Computed values

gaseous AlCl2(dmae)⁻ (doublet, anion of: dichloro(2-dimethylaminoethoxo)aluminium) was studied in ωB97X-D3(BJ) (remark: the ion is at best metastable), where its shortest Al-Cl distance (center to ligand) equals 2.236 Å, its longest Al-Cl distance (center to ligand) equals 2.247 Å, its Al-O distance equals 1.773 Å, its Al-N distance equals 2.523 Å, its Cl-Al-Cl angle equals 103 degrees and its smallest Cl-Al-N angle equals 87 degrees.

Within ωB97X-D3(BJ), gaseous AlCl2(dmae)⁺ (doublet, cation of: dichloro(2-dimethylaminoethoxo)aluminium) is found to have a shortest Al-Cl distance (center to ligand) of 2.053 Å, a longest Al-Cl distance (center to ligand) of 2.071 Å, a Al-O distance of 1.920 Å, a Al-N distance of 1.968 Å, a Cl-Al-Cl angle of 129 degrees and a smallest Cl-Al-N angle of 108 degrees.